Simulation summary

compound & case & method & remark & complexation free energy at 25 °C (reactant complex minus separated reactants) [kJ/mol] \\
\hline
Zr-N scission by OH⁻ at an oxidized Zr nitride surface (aqueous, cluster model ZrF3-NHZr(OH)3) & hydrolytic pathway, 1 M etchant, 3 added explicit waters & ωB97M-V/C-PCM//B3LYP-D4 & this method missed its lab check; includes the metal's uptake of water; the metal may hold too few waters; forms with a further bridge, which can be much lower, were left out & -295.9 \\